RuN (F-43m) (no spin) was studied in r²SCANh, where its ΔEf equals 0.2 eV atom⁻¹.
Within r²SCAN+rVV10, a (100) slab of stannous sulfate (Pnma) (remark: about 1.8 eV less on a face of like energy; the crystal distorts in a learned potential) is found to have a semilocal IP of 8.26 eV and an electron affinity χ from a semilocal functional of 3.83 eV.
Within GGA-PBEsol, a neutral Pt vacancy in Mg24Pt16Zn9 (R3m) is found to have a net moment change per monovacancy (ΔM_vac) of 0.00 μ_B.
The (21-30) surface of Ca2ThF6 (P63/mmc) was studied in r²SCAN+rVV10, where its surface energy equals 0.7 J/m^2.
Within r²SCAN, ZnF2 (Pnma) is found to have a magnetic moment per atom of 0.0 μB per atom.
Within r²SCAN, Cd4ZnS5 (R3m) is found to have an energy of the next band above the CBM at the same k-point, relative to the CBM of 1.23 eV, a minimum VB1–VB2 splitting over states near the VBM of 0.00 eV, a mh* along the lightest direction of 0.76 m_e, an effective hole mass mh* along the direction of largest mass of 3.44 m_e, an energy separation between the VBM and the opposite-spin valence band edge of 0.00 eV and an energy separation to the next band at the valence band maximum of 0.00 eV.
Within r²SCAN, manganese mononitride (P4/mmm) is found to have a V/N of 10 Å³/atom.
Within r²SCAN, a (110) slab of Ni2Cu2Zn3Sn (I-42d) (remark: on (110), next to Ni) is found to have a DFT-r2SCAN reaction barrier for H2 dissociation from the adsorbed molecular precursor of 0.12 eV and an energy of the H2 dissociation transition state with the r2SCAN functional of -0.13 eV.
Ca2RuO6 (P42/mnm) was studied in r²SCAN, where its volumetric mass density equals 3.74 g/cm³, its energy above the convex hull of competing phases equals 211 meV atom⁻¹ and its cohesive energy Ec equals 4.82 eV atom⁻¹.
Mg45Cd3N32 (R3) was studied in r²SCAN, without spin-orbit coupling, at 300 K, where its electron effective mass for density of states calculations equals 0.21 m_e and its hole density-of-states effective mass equals 9.87 m_e.
Sc6C3Sb2HF (P3m1) was studied in r²SCAN, where its volumetric mass density equals 4.70 g/cm³, its energy above the convex hull of competing phases equals 20 meV atom⁻¹, its cohesive energy Ec equals 5.44 eV atom⁻¹ and its total DOS at the Fermi energy equals 0.23 per eV per atom.
Within r²SCAN+rVV10, Sr2CaF6 (Immm) is found to have a modulus of rigidity of 38 GPa and a Young's modulus of 98 GPa.
Within GGA-PBEsol, Sc2Hf2TaSi3 (Cmcm) is found to have a bulk modulus of 138 GPa.
Rb5Li4CuMg2Zn3TeS9 (Imm2) was studied in r²SCAN+rVV10, where its bulk modulus equals 33 GPa.
Within r²SCAN, RbNi12CuZn9Sb2 (P4/mmm) is found to have a V/N of 14 Å³/atom.
Within r²SCAN, the (010) surface of Cs2NaYBr6 (P21/c) is found to have a surface energy of 0.2 J/m^2.
Sc5GeTa18S36 (P321) was studied in r²SCAN+rVV10, where its magnetic moment per atom equals 0.0 μB per atom.
A (132) slab of ScHf8TiN12 (C2/m) was studied in r²SCAN, where its surface energy equals 1.4 J/m^2.
Within r²SCAN+rVV10, a (001) slab of Ba2NiH4 (Pnma) (spin-restricted) is found to have a surface energy of 0.6 J/m^2.
Within r²SCAN, Hf3Sn2O8 (P21/c) is found to have a Young's modulus of 127 GPa.
Within r²SCAN+rVV10, NaLiBi2Se4 (R-3m) is found to have a V/N of 25 Å³/atom.
Within r²SCAN+rVV10, YIn3Se6 (R3) is found to have a volumetric mass density of 5.71 g/cm³, an energy above the convex hull of competing phases of 54 meV atom⁻¹ and a cohesive energy Ec of 3.84 eV atom⁻¹.
When PbTiO3 (tetragonal perovskite, P4mm) is measured, the bulk modulus is 82.4 GPa (Birch-Murnaghan fit, K0' assumed 4.0, X-ray diffraction compression). pre-perovskite lead titanium oxide was studied in r²SCAN, where its bulk modulus equals 68 GPa.
Within GGA-PBEsol, Sc6Ta3C6S2Br (P-3m1) is found to have a V/N of 13 Å³/atom.
Within r²SCAN, PdPbBi (P213) is found to have a computed band gap Eg of 0.0 eV.
Ba2FeO4 (I4/mmm) was studied in r²SCAN, where its V/N equals 15 Å³/atom.
Within r²SCAN, GaTi4Ge3Te4 (P-42m) is found to have a volumetric mass density of 7.01 g/cm³, an energy above the convex hull of competing phases of 65 meV atom⁻¹, a cohesive energy Ec of 4.12 eV atom⁻¹ and a total DOS at the Fermi energy of 0.37 per eV per atom.
Cs5TlTa5VF36 (P-1) was studied in r²SCAN, where its volumetric mass density equals 4.91 g/cm³, its energy above the convex hull of competing phases equals 2 meV atom⁻¹ and its cohesive energy Ec equals 5.11 eV atom⁻¹.
Within r²SCAN, Sc2CoRhGe2 (P21/m) is found to have a bulk modulus of 136 GPa.
Experimentally, SiN (phase not stated) has a density of 3.17 g/cm³ (silicocyanogen, (Si2N2)x). SiN (Pbca) was studied in r²SCAN, where its volumetric mass density equals 2.96 g/cm³, its energy above the convex hull of competing phases equals 155 meV atom⁻¹ and its cohesive energy Ec equals 5.70 eV atom⁻¹.
Within r²SCAN, Y2CrO6 (P21/m) is found to have a modulus of rigidity of 34 GPa and a Young's modulus of 88 GPa.
Cs4K3NaW4S16 (P1) was studied in HSE06+D3, where its magnetic moment per atom equals 0.0 μB per atom.